r²SCAN with half a core hole run on low-density non-crystalline InGaZnO4 (mass density 4.75 g/cm³), O atom (neighbours Ga at 1.92 Å (which has 4 O), Ga at 1.94 Å (5 O), Ga at 1.97 Å (4 O), In at 2.51 Å (5 O)), defect-free, quenched sample 1, 1 eV broadening, energy scale calibrated to ZnO's measured peak (remark: such values missed their lab check; a learned potential made the glass) finished: O K-edge absorption onset at a cross section of 0.25 Mb = 532.81 eV, intensity-weighted mean energy of the O K-edge absorption (528–548 eV) = 538.98 eV, photon energy of the 1st of 3 absorption maxima at the oxygen K edge = 535.5 eV, energy of the 2nd of 3 maxima in the oxygen K-edge X-ray absorption spectrum = 537.3 eV, energy of the 3rd of 3 absorption maxima at the oxygen K edge = 546.5 eV